Simulation summary

Q: What does DFT (PBEsol) give for KNaPb2Br6 (space group R3) (+1.6% uniaxial strain along [1-100])?
A: The calculated Eg (direct) is 2.678 eV.

Task: estimate the PBEsol+DMFT result for LaNiBi (space group F-43m).
Answer: maximum long-time d-shell magnetic moment in the paramagnetic phase 0.013 μB and largest instantaneous d-shell moment m_inst 0.956 μB

Task: estimate the optPBE-vdW result for NaAu (sodium auride) (space group Fm-3m).
Answer: average volume per atom 27.2 Å^3/atom

Task: estimate the r2SCAN meta-GGA result for Cd2Mg2S3Se (space group Pmm2) (at 3 gigapascals).
Answer: calculated band-gap energy 2.46 eV